Simulation summary

crystal  system  theory  remark  thermochemical threshold Eth(0 K) [eV]
gas-phase dissociative ionization e⁻ + HfF(NMe2)3 → HfF(NMe2)2 + NMe2⁺ + 2 e⁻  -  ωB97M-V//ωB97X-D3(BJ)  not checked against measurements; a ground state's spin is unsure; the ion is taken intact, though it has a lower isomer  12.94
gas-phase dissociative ionization e⁻ + AsH2(NEtMe) → AsH2⁺ + NEtMe + 2 e⁻  -  B2GP-PLYP-D3(BJ)//ωB97X-D3(BJ)  not checked against measurements  11.59
the gas-phase dissociative electron attachment e⁻ + Ru(Me-amd)2 → Ru(Me-amd)⁻ + Me-amd  Me-amd: N,N'-dimethylacetamidinato  PBE0-D3(BJ)//ωB97X-D3(BJ)  not checked against measurements  3.87
gas-phase dissociative ionization e⁻ + Si(OMe)2(OtBu) → Si(OMe)2 + OtBu⁺ (rearranged) + 2 e⁻  -  B2GP-PLYP-D3(BJ)//ωB97X-D3(BJ)  not checked against measurements  8.77
the gas-phase dissociative electron attachment e⁻ + Zr(OtBu)3 → Zr(OtBu)2⁻ + OtBu  -  ωB97M-V//ωB97X-D3(BJ)  not checked against measurements  4.56
the gas-phase dissociative electron attachment e⁻ + Ti(OMe)2 → Ti(OMe) + OCH3⁻  -  CCSD(T)//ωB97X-D3(BJ)  not checked against measurements; a ground state's spin is unsure  3.73
gas-phase electron–PCl3 collision process yielding the PCl2⁺ fragment ion, a neutral Cl atom and 2 free electrons  -  B2GP-PLYP-D3(BJ)//ωB97X-D3(BJ)  not checked against measurements  11.78
gas-phase dissociative electron attachment e⁻ + TaEtCl4 → TaEtCl3 + Cl⁻  -  B2GP-PLYP-D3(BJ)//ωB97X-D3(BJ)  not checked against measurements  0.45